Computed values

1. 3R-silver gallium oxide, under +3% shear between [112̄0] and [0001]: hybrid DFT (HSE06) theoretical smallest direct gap 3.446 eV, energy relative to the unstrained cell 0.493 meV/atom, shear stress 0.439 GPa; vs experimental value: unstrained AgGaO2 (β, cristobalite structure, Pna21): band gap = 2.18 eV
2. B2PAs (I-42d), -4.5% uniaxial strain along [110], other dimensions held: hybrid DFT (HSE06) theoretical smallest direct gap 1.442 eV